[r2SCAN] hafnium zirconate (space group #7), Ta_Hf-H_i associate, total magnetic moment 1 μB for q = +1 and 0 μB for q = 0, metastable configuration at q = +1 (remark: one charge is never the lowest (negative U); this method missed its lab check): ε(+1/0) − Ev = 2.15 eV, Ec − ε(+1/0) = 2.32 eV
[r2SCAN with HSE06 band edges] Ga3AlP4 (space group P-43m), Ag on Al's site, an ordered alloy (remark: not converged with the cell's size; may be too deep; less sure for a partly filled d or f shell; a charge may not be stable): ε(+1/0) − Ev = 0.09 eV, Ec − ε(+1/0) = 2.19 eV
[DD-r2SCAN] wurtzite gallium mononitride (space group #186), Ca_Ga-Ga_i associate, minimum-energy configuration at every charge state (remark: not checked against measurements): ε(+2/0) − Ev = 3.34 eV, pressure coefficient of the energy separation from the VBM up to the (+2/0) level = 26 meV/GPa, pressure coefficient of the depth of the (+2/0) charge transition level below the conduction band edge = 11 meV/GPa
[HISS] wurtzite aluminium nitride, Hf_Al defect, total magnetic moment 1 μB for q = 0 and 2 μB for q = -1 (remark: the spin is unsure; this method missed its lab check): ε(0/−1) − Ev = 6.01 eV, Ec − ε(0/−1) = 0.61 eV
[HSE06] beta-trisilicon tetranitride, Al_Si-C_Si associate, total magnetic moment 0 μB for q = -1 and 1 μB for q = -2 (remark: the pair isn't bound at some charges): ε(−1/−2) − Ev = 4.57 eV, Ec − ε(−1/−2) = 1.20 eV
[r2SCAN+rVV10 on r2SCAN geometries] Ir atom inserted into amorphous Ta2O5, energetically preferred site of each cell, arithmetic mean over cells (remark: not checked against measurements; a learned potential made the glass): ε(+3/+2) − Ev = 1.92 eV, ε(+2/+1) − Ev = 1.95 eV, ε(+1/−1) − Ev = 2.63 eV
[DD-RSH-CAM] ordered inverse spinel dizinc stannate (space group #91), Co_i defect (remark: a lower state may be missing; less sure for a partly filled d or f shell; the host's gap may be too wide; the guest may have taken a host atom's site; this method missed its lab check): ε(+3/+2) − Ev = 2.17 eV, Ec − ε(+3/+2) = 2.61 eV
[HSE06] zinc-blende AlAs (space group F-43m), Te on As's site next to a vacancy of Al, in its lowest form at each charge (remark: the spin is unsure; not checked against measurements): ε(0/−1) − Ev = 0.74 eV, pressure coefficient of the energy separation from the VBM up to the (0/-1) level = -19 meV/GPa, pressure coefficient of the depth of the (0/-1) charge transition level below the conduction band edge = -2 meV/GPa
[r2SCAN] zinc-blende GaP (space group F-43m), Ta on Ga's site, net spin 2 μB at charge 0 and 1 μB at charge -1 (remark: the spin is unsure; this method missed its lab check): ε(0/−1) − Ev = 1.82 eV, Ec − ε(0/−1) = 0.02 eV
[HSE06] Al7InN8 (space group #8), Pt_Al defect, ordered-alloy cell, site 2a, N coordination number 4, mean interatomic distance to these N atoms 1.91 Å (remark: spin-orbit coupling matters here, and is left out; less sure for a partly filled d or f shell; the host's gap may be too narrow): ε(−1/−2) − Ev = 3.22 eV, Ec − ε(−1/−2) = 1.32 eV, ε(−2/−3) − Ev = 4.05 eV, Ec − ε(−2/−3) = 0.49 eV
[HSE06] monoclinic gallia, Ca_Ga-Cl_O associate, minimum-energy configuration at every charge state (remark: its two charges lie on unlike sites or axes; not checked against measurements): ε(+2/+1) − Ev = 0.32 eV, pressure coefficient of the energy separation from the VBM up to the (+2/+1) level = 20 meV/GPa, pressure coefficient of the depth of the (+2/+1) charge transition level below the conduction band edge = 26 meV/GPa
[r2SCAN with HSE06 band edges] rhombohedral barium titanium oxide, Ir_Ti defect (remark: spin-orbit coupling matters here, and is left out; less sure for a partly filled d or f shell; the host's gap is unsure): ε(+3/+2) − Ev = 0.78 eV, Ec − ε(+3/+2) = 3.18 eV
[HSE06] MgZnSe2 (space group P-4m2), Au on Zn's site, an ordered alloy (remark: spin-orbit coupling matters here, and is left out; less sure for a partly filled d or f shell; the host's gap may be too narrow): ε(+1/0) − Ev = 0.29 eV, Ec − ε(+1/0) = 2.65 eV, ε(0/−1) − Ev = 1.03 eV, Ec − ε(0/−1) = 1.91 eV
[r2SCAN with HSE06 band edges] Aurivillius-phase strontium bismuth tantalum oxide (space group #36), Pt_Ta defect (remark: spin-orbit coupling matters here, and is left out; less sure for a partly filled d or f shell; the carriers may be the host's own; a charge may not be stable; the host's gap is unsure): ε(+4/+1) − Ev = 0.63 eV, Ec − ε(+4/+1) = 3.13 eV
[DD-PBE0 on r2SCAN geometries] Ir atom inserted into amorphous HfAl2O5, energetically preferred site of each cell, arithmetic mean over cells (remark: not checked against measurements; a learned potential made the glass): ε(+3/+2) − Ev = 2.40 eV, ε(+2/+1) − Ev = 3.16 eV, ε(+1/−1) − Ev = 4.72 eV
[r2SCAN] Rh atom inserted into amorphous Ga2O3, energetically preferred site of each cell, arithmetic mean over cells (remark: not checked against measurements; a learned potential made the glass; charge or spin leaves the guest in some cells): ε(+1/0) − Ev = 2.42 eV
[HSE06] cubic lanthanum(III) oxide, W_i defect (remark: a lower state may be missing; spin-orbit coupling matters here, and is left out; less sure for a partly filled d or f shell; r2SCAN misplaces the host's 4f levels; an unsure finite-size correction; the host's gap may be too narrow; this method missed its lab check): ε(+6/+5) − Ev = 2.08 eV, Ec − ε(+6/+5) = 2.87 eV
[DD-r2SCAN] corundum (aluminium oxide), Ir_i defect, minimum-energy configuration at every charge state (remark: the same atoms are lower as another defect; not checked against measurements): ε(+3/+2) − Ev = 5.31 eV, pressure coefficient of the energy separation from the VBM up to the (+3/+2) level = -5 meV/GPa, pressure coefficient of the depth of the (+3/+2) charge transition level below the conduction band edge = 55 meV/GPa
[HSE06] 4H-SiC (space group P63mc), vacancy of Si next to interstitial H, on the quasi-cubic site of Si, net spin 1 μB at charge -2 and 0 μB at charge -3: ε(−2/−3) − Ev = 2.60 eV, Ec − ε(−2/−3) = 0.54 eV
[DD-r2SCAN] cubic boron monoarsenide (space group #216), Vac_As defect, total magnetic moment 0 μB for q = +1 and 1 μB for q = 0 (remark: the same atoms are lower as another defect): ε(+1/0) − Ev = 0.69 eV, Ec − ε(+1/0) = 1.19 eV
[G0W0 from r2SCAN + r2SCAN relaxation energies] sphalerite (zinc(II) sulfide), Si_i defect (remark: a lower state may be missing; the host's gap may be too narrow; not converged with the cell's size; not checked against measurements): ε(0/−1) − Ev = 3.18 eV
[r2SCAN+rVV10 with HSE06 band edges + a hydrogenic model with r2SCAN's band mass] zinc-blende InSb (space group F-43m), Li on In's site (remark: an unsure finite-size correction; spin-orbit coupling matters here, and is left out; this method missed its lab check): ε(0/−1) − Ev = 0.02 eV, Ec − ε(0/−1) = 0.34 eV, ε(−1/−2) − Ev = 0.07 eV, Ec − ε(−1/−2) = 0.29 eV
[DD-RSH-CAM] zinc blende boron monophosphide (space group #216), Sc_B defect (remark: not converged with the cell's size; less sure for a partly filled d or f shell; a charge may not be stable): ε(+2/+1) − Ev = 0.30 eV, Ec − ε(+2/+1) = 1.65 eV
[DD-r2SCAN] CuAu-I ordered InGaAs2 (space group P-4m2), Rh on Ga's site, net spin 1 μB at charge +1 and 2 μB at charge 0 (remark: the spin is unsure): ε(+1/0) − Ev = 0.28 eV, Ec − ε(+1/0) = 0.38 eV